Crystal, Space group, Functional, Remark, Decomposition energy (negative if stable) [meV/atom]
orthorhombic PbTi2SnO6, No. 38, r2SCAN, with spin-orbit coupling, 60
Na3AgSn2O6, C2/m, r2SCANh, with spin-orbit coupling, 41
In4Bi3As, P-43m, r2SCAN+rVV10, with spin-orbit coupling, 34
orthorhombic Hf3N4, No. 62, r2SCAN+rVV10, -, -90